Simulation summary

Within MACE-MPA-0 (machine-learned potential), a tetragonal CaLa2Cu2O6(101) slab (I4/mmm) (film thickness 7.4 Å) is found to have a surface energy of 0.73 J/m2.

Within hybrid DFT (HSE06), a D019 MoIr3(10-10) slab (film thickness 14.2 Å) (remark: doubtful: it includes the strain energy of another functional's geometry) is found to have a surface energy of 3.24 J/m2.

The (010) surface of CaCuIn2 (Cmcm) (5.3 Å film) was studied in DFT (r2SCAN), where its surface energy equals 0.73 J/m2.

a tetragonal ordered Mg0.2Cd0.8S(100) slab (I-4m2) (film thickness 4.1 Å) was studied in DFT (PBEsol), where its surface energy equals 0.40 J/m2.

a rhombohedral Fe2CoNi4(11-20) slab (R3m) (film thickness 4.9 Å) was studied in PET-OMat-S (machine-learned potential), where its surface energy equals 2.38 J/m2.

a tetragonal Nb2Co2In(101) slab (P4/mbm) (film thickness 7.0 Å) was studied in hybrid DFT (HSE06) (remark: doubtful: it includes the strain energy of another functional's geometry), where its surface energy equals 2.16 J/m2.

a tetragonal Zr2NbCN2(110) slab (I4/mmm) (film thickness 9.0 Å) was studied in hybrid DFT (HSE06) (remark: doubtful: it includes the strain energy of another functional's geometry), where its surface energy equals 1.59 J/m2.

Within SevenNet-l3i5 (machine-learned potential), a trigonal U2N3(0001) slab (P-3m1) (film thickness 11.3 Å) is found to have a surface energy of 1.14 J/m2.

Within DFT (LDA), a monoclinic HgGeSe(010) slab (P21/m) (film thickness 5.9 Å) (remark: doubtful: it includes the strain energy of another functional's geometry) is found to have a surface energy of 0.48 J/m2.

Within SevenNet-0 (machine-learned potential), the (11-20) surface of CoAuSn4 (R-3m) (13.4 Å film) is found to have a surface energy of 0.45 J/m2.

a tetragonal CaLaS2(110) slab (P4/mmm) (film thickness 17.2 Å) was studied in SevenNet-l3i5 (machine-learned potential), where its surface energy equals 0.42 J/m2.

The (010) surface of KCl2 (C2/m) (8.7 Å film) was studied in DFT (LDA) (remark: doubtful: it includes the strain energy of another functional's geometry), where its surface energy equals 0.43 J/m2.

The (100) surface of LaSc2Al2 (P4/mbm) (8.5 Å film) was studied in DFT (r2SCAN), where its surface energy equals 1.42 J/m2.

a tetragonal V3Mo2Rh(101) slab (P4/mmm) (film thickness 5.7 Å) was studied in PET-OMat-S (machine-learned potential), where its surface energy equals 2.69 J/m2.

an orthorhombic BaZnOS(100) slab (Pca21) (film thickness 15.6 Å) was studied in DFT (PBEsol), where its surface energy equals 0.41 J/m2.

a tetragonal Zr3ZnIn2(110) slab (P4/mmm) (film thickness 8.7 Å) was studied in hybrid DFT (HSE06) (remark: doubtful: it includes the strain energy of another functional's geometry), where its surface energy equals 1.50 J/m2.

Within GAM, a rhombohedral Pd3Au2In2Sn(11-20) slab (R3m) (film thickness 4.4 Å) (remark: doubtful: it includes the strain energy of another functional's geometry) is found to have a surface energy of 0.54 J/m2.

Within DFT (LDA), a trigonal Ta2NbWC2(11-20) slab (P3m1) (film thickness 4.6 Å) (remark: doubtful: it includes the strain energy of another functional's geometry) is found to have a surface energy of 3.83 J/m2.

Within HSE12s, a monoclinic Co2Ge3O8(100) slab (C2/m) (film thickness 14.3 Å) (remark: doubtful: it includes the strain energy of another functional's geometry) is found to have a surface energy of 0.62 J/m2.

Within DFT (r2SCAN), a trigonal InAlSbAs(11-20) slab (P3m1) (film thickness 4.3 Å) is found to have a surface energy of 0.47 J/m2.

The (010) surface of Co2V2O7 (C2/m) (4.2 Å film) was studied in hybrid DFT (HSE06), where its surface energy equals 0.63 J/m2.

Within MACE-MPA-0 (machine-learned potential), a rhombohedral Ti3MoC4(11-20) slab (R-3m) (film thickness 7.6 Å) is found to have a surface energy of 3.09 J/m2.

a monoclinic Ca4PdIn(001) slab (C2/c) (film thickness 5.6 Å) was studied in SOGGA (remark: doubtful: it includes the strain energy of another functional's geometry), where its surface energy equals 0.66 J/m2.

a tetragonal WPt8(001) slab (I4/mmm) (film thickness 3.9 Å) was studied in DFT (PBEsol), where its surface energy equals 2.37 J/m2.